Calculated properties

compound & space group & case & functional & remark & result \\
\hline
amorphous Ru24Ta36N40 & - & melt-quenched & r2SCAN on PBEsol geometries & not fully relaxed; a learned potential made the glass & approximate Ru share of the PDOS at E$_{F}$ 52 %; approximate Ta share of the PDOS at E$_{F}$ 40 %; approximate N share of the PDOS at E$_{F}$ 7 % \\
Mo & Im-3m, cubic & W randomly substituted for Mo, defect-to-lattice-site ratio 25.0:100 & r2SCAN on PBEsol geometries & - & approximate Mo share of the projected DOS at the Fermi level 78 %; approximate W share of the projected DOS at the Fermi level 22 % \\
ScAl$_{3}$ & Pm-3m, cubic & Pd randomly substituted for Al, defect-to-lattice-site ratio 12.0:100, corresponding to 16% of the aluminum positions & r2SCAN on PBEsol geometries & - & approximate Sc share of the projected DOS at the Fermi level 54 %; approximate Al share of the projected DOS at the Fermi level 19 %; approximate Pd share of the projected DOS at the Fermi level 26 % \\
Ir & Fm-3m, cubic & Hf randomly substituted for Ir, defect-to-lattice-site ratio 12.0:100 & r2SCAN on PBEsol geometries & - & approximate Ir share of the projected DOS at the Fermi level 96 %; approximate Hf share of the projected DOS at the Fermi level 4 % \\